P4/mmm TiAl(110) on Pna21 ZnCl2(010)
functional: r2SCAN+rVV10
remark: this method failed a lab check: work of separation
ideal work of separation (W_sep): 1.05 J/m^2

4H-SiC channel with an a-Zn₀.₉Zr₀.₁O₁.₁ dielectric
functional: r2SCAN with hybrid band edges
remark: a learned potential made the glass; this method failed a lab check: barrier for electrons
conduction band offset (Zn₀.₉Zr₀.₁O₁.₁ minus 4H-SiC): -1.522 eV

Co(0001) on TiSi2(111) (C49 structure)
functional: r2SCAN+rVV10
remark: this method failed its lab check
separation work: 3.79 J/m^2
work of adhesion Wad (at most 2γ_metal): 3.79 J/m^2
contact angle: 61 deg

a-HfSiO₄–Au₃Mo interface
functional: r2SCAN
remark: a learned potential made the glass
vacuum work function of the separated metal slab: 4.765 eV
ideal work of separation with unrelaxed surfaces: 0.371 J/m^2

Nb(110) on In2O3(110) (bixbyite structure)
functional: r2SCAN+rVV10
remark: this method failed its lab check
separation work: 3.05 J/m^2
work of adhesion Wad (at most 2γ_metal): 3.05 J/m^2
contact angle: 77 deg

Pd in Ag
functional: r2SCAN
change in stacking fault energy per unit solute concentration: 1.081 mJ/m² per at.%
stacking fault energy of the pure metal: 18.212 mJ/m²
lattice volume expansion per solute atom: -3.044 Å³

a-Al₂O₃–crystalline Ta₃WN₄ interface, interfacial oxygen 7 nm⁻²
functional: r2SCAN with HSE06 band edges
remark: a learned potential made the glass; doubtful
Schottky barrier to the valence band: 3.016 eV

orthorhombic PbO(100) on top of tetragonal MgF₂(101)
functional: r2SCAN+rVV10
ideal work of separation (W_sep): 0.28 J/m^2
shortest interatomic distance across the interface: 3.20 angstrom
potential step due to the interface dipole: -0.51 eV

PtPb₄/4H-SiC(000-1) interface
functional: r2SCAN
interfacial energy: 1.43 J/m^2

Pb(111)/Ti-terminated TiB₂(0001) (aluminium diboride structure)
functional: r2SCAN+rVV10
separation work: 2.89 J/m^2
work of adhesion Wad (at most 2γ_metal): 0.93 J/m^2
contact angle: 0 deg
equilibrium interface separation deq: 2.46 angstrom

rhombohedral CuAlO₂(01-12) on top of cubic VFeSb(100)
functional: r2SCAN+rVV10
ideal work of separation (W_sep): 1.28 J/m^2
shortest interatomic distance across the interface: 2.07 angstrom
potential step due to the interface dipole: -0.03 eV

cubic TiN(100) on top of cubic CaSe(100)
functional: r2SCAN+rVV10
shortest interatomic distance across the interface: 3.04 angstrom
potential step due to the interface dipole: 0.38 eV